First-principles data

reaction Ni(CH2CHCH2)(Cp)* → Ni(CH2CHCH2)* + (Cp)* on Ni/Si-terminated NiSi(111) precovered with 2.6 H per nm², supercell area of 1.16 nm²
functional: optB88-vdW//rev-vdW-DF2
remark: the same calculation in rev-vdW-DF2 missed its lab check on clean surfaces' barriers; the barrier may be too high, as the path starts above the reactants' lowest state; the layer rearranges into a higher form than its reference, and a lower one may exist; the clean surface was searched harder than the layer; DFT didn't follow the whole path; the clean surface's value is doubtful
energy of the transition state less that on the clean surface, both relative to the gas: 0.88 eV

β-Ga2O3 [C2/m], Ge_Ga–Zn_Ga, minimum-energy configuration at every charge state
functional: r2SCAN
remark: the supercell may bias an open shell's anisotropy; not checked against measurements
lowest principal value of the elastic dipole (positive if it expands the crystal) (charge +1, Fermi level at the valence band top): -0.3 eV
middle principal value of the elastic dipole (positive if it expands the crystal) (charge +1, Fermi level at the valence band top): 2.6 eV
highest principal value of the elastic dipole (positive if it expands the crystal) (charge +1, Fermi level at the valence band top): 3.8 eV

CHOH adsorbed on Ru(0001) precovered with 1.3 dmbd per nm², 1.59 nm² cell, dmbd: 2,3-dimethylbutadiene
functional: r2SCAN+rVV10//rev-vdW-DF2
remark: the same calculation in rev-vdW-DF2 missed its lab check on clean surfaces; an adsorbed state may be short-lived
formation energy (against CH4(g), H2O(g) and H2(g)): 1.28 eV

initially bare rutile GeO2(110), after adsorbing 3.7 HBr per nm², 1.07 nm² cell
functional: rev-vdW-DF2//r2SCAN+rVV10
remark: sensitive to the slab's thickness
shift of the vacuum level from the unmodified surface (against the potential deep in the slab): -0.31 eV

alpha-Al2O3, C_O–Cl_O, charge 0, spin 1/2, about C1 symmetry, nucleus: Al with 5 O at 1.84 to 2.22 Å and 1 C at 1.97 Å, 1.97 Å from the atom with the most spin
functional: r2SCAN on HSE06 geometries
quadrupole coupling eQVzz/h of ²⁷Al: -12.0 MHz
net spin on the atom (in its Voronoi cell): 0.017 electrons

(111) face of bare iridium, ordered monolayer of the phosphonic acid C6H7O3P (R-PO(OH)2 → RPO3H* + ½ H2, R = phenyl)
functional: r2SCAN+rVV10 on rev-vdW-DF2 geometries
remark: not checked against measurements; a thicker slab probably binds a little more strongly; a small difference, which magnifies errors
reaction energy per added molecule (on going from 3.93 to 4.49 per nm², negative if favourable): -1.7 eV
reaction energy per added molecule (on going from 4.49 to 5.24 per nm², negative if favourable): -2.1 eV

zinc-blende BAs, Sn_B, minimum-energy configuration at every charge state
functional: r2SCAN
remark: one charge would lose its carrier to a band; not checked against measurements
transition level above valence band (+1/0): 1.46 eV
pressure coefficient of the transition level's height above the valence band (+1/0): -6 meV/GPa
pressure coefficient of the transition level's depth below the conduction band (+1/0): -1 meV/GPa

dissociation of adsorbed SiH4 into adsorbed SiH3 and H on CH2CHCH2-precovered Co/Si-terminated CoSi(100) (3.4 CH2CHCH2/nm²), supercell area of 1.17 nm²
functional: RPBE//rev-vdW-DF2
remark: the layer rearranges into a higher form than its reference, and a lower one may exist; the clean surface's value is doubtful
energy of the transition state less that on the clean surface, both relative to the gas: 0.76 eV

amorphous indium-zinc oxide (1:2 In:Zn), Zn atom (bonded to 5 O; to 4 O without the defect; 3.16 Å from the defect) at interstitial H (charge -1; as a hydroxyl; nearest metals Zn at 2.5 Å, In at 2.8 Å, Zn at 2.9 Å, Zn at 3.1 Å and In at 3.1 Å)
functional: LAK on r2SCAN geometries
remark: such values missed their lab check; a learned potential made the glass; it may ionize in a larger cell; metals trap two of the electrons, and in HSE06 such forms are almost never as stable as charge +1
quadrupole coupling C_Q of ⁶⁷Zn: -30.0 MHz

monoclinic ZrO2 [P2_1/c], N_O, charge +2, at a 3-fold site of O, C1 symmetry, local vibrational mode: the only one, mainly a stretch of O-N
functional: r2SCAN
remark: its lab check passed, but had no case like this
isotope shift of the harmonic wavenumber (¹⁵N in place of ¹⁴N at the defect's N): -18.2 cm-1
isotope shift of the harmonic wavenumber (¹⁸O in place of ¹⁶O at an O 1.39 Å from the defect's N): -24.6 cm-1

baddeleyite-type HfO2, Hg_Hf, charge -3, spin 1/2, about C1 symmetry, nucleus: O with 3 Hf at 2.09 to 2.14 Å, 2.59 Å from the atom with the most spin
functional: HSE06
remark: this charge is never the stable one
principal ¹⁷O hyperfine value (smallest in size): -41.3 MHz
principal ¹⁷O hyperfine value (middle in size): -41.4 MHz
principal ¹⁷O hyperfine value (largest in size): -58.3 MHz
core-polarization part of the isotropic ¹⁷O hyperfine coupling: 3.88 MHz

β-Si3N4(0001) surface with 6.0 NH2/nm² and 6.0 NH/nm², reaction N-SiH2Cl* + N → N-SiHCl* + NH (hydrogen abstraction by a radical; following N-H* + SiH2Cl2 → N-SiH2Cl* + HCl; the grafted Si is bonded to one NH of the surface), cell area 1.50 nm²
functional: rev-vdW-DF2//r2SCAN+rVV10
remark: not checked against measurements
reaction energy (from the separated reactants to the separated products): 0.21 eV
reaction energy (from the separated reactants to the adsorbed products, before desorption): -0.03 eV
desorption energy of the gaseous product: 0.23 eV

amorphous InGaZnO_x (In/Ga/Zn molar ratio 4/1/1), O atom (bonded to 3 In; 3.04 Å from the defect) at an O vacancy with one H 4.0 Å away (charge -1; as H on metal; the missing O was bonded to 4 In; the metals nearest to the vacant site are In at 1.7 Å, In at 1.9 Å, In at 2.0 Å, Zn at 3.7 Å and Ga at 3.8 Å)
functional: LAK on r2SCAN geometries
remark: such values missed their lab check; a learned potential made the glass; metals trap two of the electrons, and in HSE06 such forms are almost never as stable as charge +1
quadrupole coupling C_Q of ¹⁷O: 5.21 MHz

monoclinic (P21/c) Hf0.25Zr0.75O2 with Ca on 6.25% of the cation sites and compensating vacancies on 3.12% of the O sites, stress-free, one quasi-random Zr23Hf7Ca2O62 cell
functional: r2SCAN
remark: not checked against measurements
theoretical band gap (counting any defect levels): 4.14 eV

trigonal Ni2Al3 [P-3m1], vacancy-assisted gallium migration, on the Al sublattice, in a pair with one Al vacancy
functional: PBEsol on r2SCAN geometries
remark: not checked against measurements; an upper bound; activation energies built on it missed their lab check
migration barrier (within the (001) plane): 0.63 eV
upper bound on the migration barrier (in all three dimensions): 1.00 eV
top of the highest hop in which the guest moves (above the lowest guest-vacancy pair): 0.47 eV

CuBr(110) slab, reaction Cu(hfac)* → Cu vacancy + Cu(hfac)(g) at a top Cu atom (originally bonded to 3 Br), 1.78 nm² supercell
functional: r2SCAN+rVV10
remark: not checked against measurements; a state may be metastable; the whole slab distorted, so it may not be the real surface
desorption energy of the etch product: 2.23 eV

unsupported 6-cation-layer Hf0.5Zr0.5O2 (100) slab cleaved from the antipolar Pbca phase, indexed using lattice parameters 10.0, 5.2 and 5.1 Å, alternating planes of hafnium and zirconium, uptake of 4 H2O per 27 Å² cell on each face
functional: LDA on r2SCAN+rVV10 geometries
remark: the same calculation in r2SCAN+rVV10 missed its lab check; the bare film is only metastable
energy change from the bare film (per H2O taken up, negative if favorable): -1.590 eV

dissociation of adsorbed SiClOCH(CH3)2 into adsorbed SiOCH(CH3)2 and Cl on Si/Ti-terminated C54 TiSi2(131) (a < b < c setting)
functional: r2SCAN+rVV10//rev-vdW-DF2
remark: not checked against measurements
reaction energy (each species adsorbed separately): -0.42 eV

bare Si(001)-2×1, band of the Ge-Si stretch of SiH2 bonded to Cl and Ge (mixed with the motion of the slab's own bonds; one mode per cell) at the reacting site after the step SiH3Cl(g) → SiH2Cl* + H* (at the two atoms of one dimer (bare Si and bare Ge)), 2.4 nm² surface cell
functional: r2SCAN+rVV10
remark: the product may have lower forms
harmonic wavenumber: 357 cm-1
harmonic wavenumber with D in place of H: 341 cm-1

BeSe [F-43m], (111) surface, 20.9 Å slab, with a stepped cut in a cell of 7.31 × 7.31 Å at 60°
functional: r2SCAN
remark: may depend on the slab's thickness; on a k-mesh that may miss the band edges
theoretical band gap of the slab (with its surface states): 2.92 eV

(101) surface of α-cristobalite SiO2 with a single-silanol density of 4.9 nm⁻², C atom (in C9H17N2O3Zr; bonded to H, 2 C and Zr; one of 5 alike) of the adsorbed product of the step O-Zr(C5H5)(NMe2)2* + O3 → O-Zr(C5H5)(NMe2)(NMeCH2-OOOH)* (earlier: ZrCp(NMe2)3 binds at O-H and loses NMe2 as HNMe2), adsorption density 0.61 nm⁻²
functional: r2SCAN on r2SCAN+rVV10 geometries
remark: the product may have lower forms
Bader charge of C (ground state): -0.21 e
range of the initial-state C 1s shifts over the like atoms (highest less lowest): 0.23 eV

hexagonal TaN [P-62m], interstitial helium diffusion, fastest direction: [001]
functional: PBEsol + harmonic transition-state theory on rescaled r2SCAN geometries and vibrations
remark: not checked against measurements; most of the impurity would be trapped at vacancies, so a measured diffusivity would be lower
log10 of the diffusivity in m²/s (100 °C): -8.1
log10 of the diffusivity in m²/s (400 °C): -7.5
log10 of the diffusivity in m²/s (800 °C): -7.3
activation energy of diffusion (Arrhenius slope at 400 °C): 0.09 eV
log10 of the diffusion prefactor D0 in m²/s (400 °C): -6.8

amorphous InGaZnO_x (In/Ga/Zn molar ratio 1/4/1), Ga atom (bonded to 4 O; 3.47 Å from the defect) at an O vacancy (charge +2; the missing O was bonded to 3 Ga; nearest metals Ga at 2.4 Å, Ga at 2.7 Å, Ga at 2.9 Å, Ga at 3.3 Å and Ga at 3.5 Å)
functional: r2SCAN
remark: not checked against measurements; a learned potential made the glass; without the cell's charged background, about 0.2 eV higher per unit of positive charge; with the core hole its sign may differ
initial-state Ga 1s binding-energy shift (relative to its element's mean in the defect-free film): 0.40 eV
initial-state Ga 1s binding-energy shift (relative to the same atom without the defect): 0.22 eV

Hf_Ge-doped rutile-type GeO2 (P42/mnm) at 4.17% Ge-site occupancy (1.5×10^21 cm^-3), periodically repeated neutral dopants, lattice constants fixed at the undoped r2SCAN values, no SOC
functional: HSE06 on r2SCAN geometries
remark: not checked against measurements
shift of the valence band edge on doping (aligned at the host's cores): -0.007 eV
spectral weight kept by the valence band edge: 99 %
share of the valence band edge on Hf: 0.1 %
shift of the conduction band edge on doping (aligned at the host's cores): 0.212 eV
spectral weight kept by the conduction band edge: 94 %
share of the conduction band edge on Hf: 0.5 %

amorphous gallium-zinc oxide (1:5 Ga:Zn), O atom (bonded to 1 Ga and 3 Zn; 2.95 Å from the defect) at an O vacancy holding one H (charge +1; as H on metal; the missing O was bonded to 1 Ga and 3 Zn; nearest metals Zn at 1.7 Å, Zn at 2.1 Å, Zn at 2.2 Å, Ga at 3.0 Å and Zn at 3.4 Å)
functional: r2SCAN
remark: not checked against measurements; a learned potential made the glass; without the cell's charged background, about 0.2 eV higher per unit of positive charge; with the core hole its sign may differ
initial-state O 1s binding-energy shift (relative to its element's mean in the defect-free film): 0.14 eV
initial-state O 1s binding-energy shift (relative to the same atom without the defect): -0.05 eV

γ-InSe (R3m) with N on 6.25% of the Se sites (1.1×10²¹ cm⁻³), bulk layered crystal, periodic array of neutral dopants, site beside 3 In (in its layer's upper half, along z), at the undoped r2SCAN+rVV10 lattice, site symmetry 3m, no spin-orbit coupling
functional: TASK on r2SCAN+rVV10 geometries
remark: not checked against measurements; another form is close in energy, and other methods may prefer it; its carriers are neither clearly free nor bound
shift on doping of the lowest level into which the conduction band edge splits (majority spin): -0.219 eV
spectral weight of the lowest level into which the conduction band edge splits (majority spin): 83 %
shift on doping of the second-lowest level into which the conduction band edge splits (majority spin): 0.504 eV
spectral weight of the second-lowest level into which the conduction band edge splits (majority spin): 11 %

zinc-blende CdTe [F-43m], As on Te's site, charge -1, atom: Cd with 1 As at 2.59 Å and 3 Te at 2.89 Å, 2.6 Å from the defect
functional: HSE06 ΔSCF on r2SCAN geometries
remark: such values missed their lab check, which had only other elements
core-level Cd 3d binding-energy shift (relative to the perfect crystal): -0.61 eV

ZrO2 (polar orthorhombic Pca2₁) doped with La on 6.25% of the cation sublattice and charge-balanced by vacancies on 1.56% of O sites, (001) film, -2% biaxial strain, one Zr30La2O63 SQS, lowest-barrier unconstrained switching path found, 32 f.u.
functional: r2SCAN+rVV10
volume per cation site (at the transition state): 33.54 Å³
theoretical band gap (at the transition state): 4.04 eV

Si3H8 adsorbed on Si-terminated NbSi2(10-12) precovered with 3.9 N(CH3)2 per nm², 1.53 nm² cell
functional: optB88-vdW//rev-vdW-DF2
remark: the same calculation in rev-vdW-DF2 missed its lab check on clean surfaces; an adsorbed state may be short-lived; it may split as it lands
adsorption energy (negative if bound): -0.60 eV

substitutional Y on the Ti site in amorphous Ti38B25N37, mean of the per-site values
functional: r2SCAN
remark: a learned potential made the glass
Bader charge of Y: 1.78 e
Bader volume of Y: 12.8 Å³
magnetic moment of Y: 0 μB
distance from Y to its nearest atom: 2.20 Å

the second transition state in the aqueous cleavage of the Si-O bond of Si(OH)2F-OSiH3 (a cluster model of SiO2) by HF2⁻, 1 further explicit water, etchant at 1 mol/L, associative path; at this point: Si-O breaks and H transfer
functional: B3LYP-D4/C-PCM
Si-O distance (bond to the leaving group): 2.112 Å
magnitude of the imaginary frequency: 120 cm-1

Si_Hf defect near the interface between amorphous HfO2 and the amorphous InGaZn4O7 beneath it, d = 2.5 Å from interface 1 into a-HfO2, local coordination 7 × O
functional: HISS
remark: one site in one model; includes a wider rearrangement of the stack; involves a charge at which the stack's own anions bond to each other; not converged with the cell's size; the same calculation in HSE06 missed its lab check
transition level above valence band of amorphous InGaZn4O7 (+2/0): 2.12 eV